Calculated properties

According to transition-state theory on r²SCAN+rVV10 with PBEsol's prefactor, a single W adatom on Rh(110) (remark: this method missed its lab check on barriers; the adatom is metastable, as it's lower once it enters or rearranges the surface; the slab's magnetism may be an artefact) has a rate per path of hopping in the second easiest direction (25 °C) of 2.9e-26 s⁻¹, a rate per path of hopping in the second easiest direction (100 °C) of 1.1e-18 s⁻¹, a rate per path of hopping in the second easiest direction (250 °C) of 4.9e-10 s⁻¹ and a rate per path of hopping in the second easiest direction (400 °C) of 3e-05 s⁻¹. According to r²SCAN-D4/SMD//B3LYP-D4, aqueous H2O2/H3O⁺ oxidation of the In-As bond in the InAs model cluster In(OH)2(H2O)-AsH2 (3 additional explicit solvent waters, etchant standard state 1 mol/L, etchant pieces together from the start, non-lowest alternative, multistep oxidation) (remark: this method missed its lab check; the vibrations don't confirm a saddle; the metal has fewer neighbors than in many solids, so may react far more easily than its film; the metal may hold too few waters; ωB97M-V's barriers on metals are below measured ones) has a Gibbs energy barrier at 25 °C (largest rise from the reactants or any minimum reached first) of 58.7 kJ/mol. According to r2SCAN meta-GGA, an In atom (with a share of the trapped electrons; neighbours O at 2.23, 2.23 and 2.33 Å; nearest metal Zn at 2.84 Å; 2.91 Å from the defect) at interstitial H (charge -1; as a hydroxyl; nearest metals Ga at 2.3 Å, Ga at 2.4 Å, In at 2.8 Å, In at 2.8 Å and Zn at 2.9 Å) in a-InGaZnO (In:Ga:Zn = 1:1:2) (remark: a learned potential made the glass; it may ionize in a larger cell; metals trap two of the electrons, and in HSE06 such forms are almost never as stable as charge +1; includes a lasting rearrangement of the glass) has a gain of s electrons in the atom's sphere (relative to the same atom without the defect) of 0.34. According to HSE06 ΔSCF on r²SCAN geometries, an O atom (of a hydroxyl; neighbours Ga at 1.99 Å (which has 5 O), Zn at 2.25 Å (4 O), In at 2.28 Å (6 O); H at 1.003 Å; 1.0 Å from the defect) at interstitial H (charge +1; as a hydroxyl; nearest metals Zn at 2.3 Å, In at 2.4 Å, Ga at 2.6 Å, In at 2.6 Å and Ga at 2.8 Å) in a-InGaZnO (In:Ga:Zn = 1:2:1) (remark: a learned potential made the glass; without the cell's charged background, about 0.2 eV higher per unit of positive charge) has a core-level O 1s binding-energy shift (relative to its element's mean in the defect-free film) of 0.97 eV.